crystal; symmetry; functional; result
orthorhombic K₂Na₂Sb₂F₁₀·3H₂O; Cmcm, orthorhombic; r2SCAN; "number of electrons in occupied 3p states per K atom 6.0; DOS-weighted average of E − E_VBM over occupied K 3p states -11.16 eV; number of electrons in occupied 5s states per Sb atom 1.6; DOS-weighted average of E − E_VBM over occupied Sb 5s states -5.25 eV; number of electrons in occupied 5p states per Sb atom 1.2; DOS-weighted average of E − E_VBM over occupied Sb 5p states -3.85 eV"
orthorhombic Cs₃AgPb₄; Pmmn, orthorhombic; r2SCAN; "number of electrons in occupied 5p states per Cs atom 6.0; DOS-weighted average of E − E_VBM over occupied Cs 5p states -9.92 eV; number of electrons in occupied 4d states per Ag atom 9.9; DOS-weighted average of E − E_VBM over occupied Ag 4d states -4.29 eV; number of electrons in occupied 6s states per Pb atom 1.7; DOS-weighted average of E − E_VBM over occupied Pb 6s states -7.82 eV"
Y4SnSe2; Cmcm; r²SCAN+rVV10; "number of electrons in occupied 4p states per Se atom 4.5; barycentre of the filled part of the Se 4p band referenced to the Fermi energy -5.01 eV"
monoclinic La₂RuGa; P2₁/m, monoclinic; r2SCAN; "number of electrons in occupied 4s states per Ga atom 1.2; barycentre of the filled part of the Ga 4s band referenced to the Fermi energy -6.25 eV; number of electrons in occupied 4p states per Ga atom 2.0; barycentre of the filled part of the Ga 4p band referenced to the Fermi energy -1.87 eV"
tetragonal UMn₂Si₂; I4/mmm, tetragonal; r2SCAN; "number of electrons in occupied 6d states per U atom 3.0; barycentre of the filled part of the U 6d band referenced to the Fermi energy -2.96 eV; number of electrons in occupied 5f states per U atom 2.9; barycentre of the filled part of the U 5f band referenced to the Fermi energy -0.55 eV; number of electrons in occupied 3d states per Mn atom 5.7; barycentre of the filled part of the Mn 3d band referenced to the Fermi energy -2.59 eV"
monoclinic TlPb₂MnCl₈; P2/m, monoclinic; r²SCAN+U+rVV10; "number of electrons in occupied 6s states per Tl atom 1.5; DOS-weighted average of E − E_VBM over occupied Tl 6s states -4.47 eV; number of electrons in occupied 6p states per Tl atom 1.1; number of electrons in occupied 6s states per Pb atom 2.0; DOS-weighted average of E − E_VBM over occupied Pb 6s states -6.82 eV; number of electrons in occupied 6p states per Pb atom 1.2"
C14H10N2OS; Pc; r²SCAN+rVV10; "number of electrons in occupied 2p states per C atom 2.7; DOS-weighted average of E − E_VBM over occupied C 2p states -5.10 eV; number of electrons in occupied 1s states per H atom 0.7; DOS-weighted average of E − E_VBM over occupied H 1s states -6.20 eV; number of electrons in occupied 2p states per O atom 4.6; DOS-weighted average of E − E_VBM over occupied O 2p states -5.12 eV"
orthorhombic Sr₂AmO₄; Pbam, orthorhombic; r2SCAN; "number of electrons in occupied 6d states per Am atom 1.4; DOS-weighted average of E − E_VBM over occupied Am 6d states -3.46 eV; number of electrons in occupied 5f states per Am atom 5.9; DOS-weighted average of E − E_VBM over occupied Am 5f states -1.16 eV; number of electrons in occupied 2p states per O atom 5.0; DOS-weighted average of E − E_VBM over occupied O 2p states -2.78 eV"
monoclinic La₄Rh₂Cu; Cm, monoclinic; r2SCAN; "number of electrons in occupied 5d states per La atom 2.2; barycentre of the filled part of the La 5d band referenced to the Fermi energy -1.89 eV; number of electrons in occupied 4f states per La atom 0.2; barycentre of the filled part of the La 4f band referenced to the Fermi energy -1.95 eV; number of electrons in occupied 4d states per Rh atom 8.3; barycentre of the filled part of the Rh 4d band referenced to the Fermi energy -2.54 eV"
rhombohedral Am₆ReO₁₂; R-3, rhombohedral; r2SCAN; "number of electrons in occupied 6d states per Am atom 1.2; barycentre of the filled part of the Am 6d band referenced to the Fermi energy -4.91 eV; number of electrons in occupied 5f states per Am atom 6.2; barycentre of the filled part of the Am 5f band referenced to the Fermi energy -1.10 eV; number of electrons in occupied 5d states per Re atom 4.2; barycentre of the filled part of the Re 5d band referenced to the Fermi energy -5.30 eV"
orthorhombic Mg₃Pd₇P₂; Cmmm, orthorhombic; r2SCAN; "number of electrons in occupied 4d states per Pd atom 9.3; barycentre of the filled part of the Pd 4d band referenced to the Fermi energy -3.38 eV; number of electrons in occupied 3p states per P atom 3.7; barycentre of the filled part of the P 3p band referenced to the Fermi energy -4.80 eV"
monoclinic CoPd₂Te₆; C2/m, monoclinic; r²SCAN+rVV10; "number of electrons in occupied 5p states per Te atom 4.1; barycentre of the filled part of the Te 5p band referenced to the Fermi energy -3.45 eV"
monoclinic La₈RuRhIr₂; P2/m, monoclinic; r2SCAN; "number of electrons in occupied 5d states per La atom 2.0; barycentre of the filled part of the La 5d band referenced to the Fermi energy -2.01 eV; number of electrons in occupied 4f states per La atom 0.2; barycentre of the filled part of the La 4f band referenced to the Fermi energy -2.20 eV; number of electrons in occupied 4d states per Ru atom 7.4; barycentre of the filled part of the Ru 4d band referenced to the Fermi energy -2.09 eV"
Ti4Mn2In5; P2/m; r2SCAN; "number of electrons in occupied 3d states per Ti atom 3.0; barycentre of the filled part of the Ti 3d band referenced to the Fermi energy -1.59 eV; number of electrons in occupied 3d states per Mn atom 5.7; barycentre of the filled part of the Mn 3d band referenced to the Fermi energy -2.58 eV; number of electrons in occupied 5s states per In atom 1.1; barycentre of the filled part of the In 5s band referenced to the Fermi energy -5.97 eV"
monoclinic ScIn₄Cl₇; C2/m, monoclinic; r²SCAN+rVV10; "number of electrons in occupied 3d states per Sc atom 1.5; number of electrons in occupied 5s states per In atom 1.8; DOS-weighted average of E − E_VBM over occupied In 5s states -2.65 eV; number of electrons in occupied 5p states per In atom 0.8; number of electrons in occupied 3p states per Cl atom 5.4; DOS-weighted average of E − E_VBM over occupied Cl 3p states -3.49 eV"
Ba2NiUO6; Fm-3m; r²SCAN+U; "number of electrons in occupied 5f states per U atom 2.5; DOS-weighted average of E − E_VBM over occupied U 5f states -2.31 eV; number of electrons in occupied 2p states per O atom 4.9; DOS-weighted average of E − E_VBM over occupied O 2p states -2.42 eV"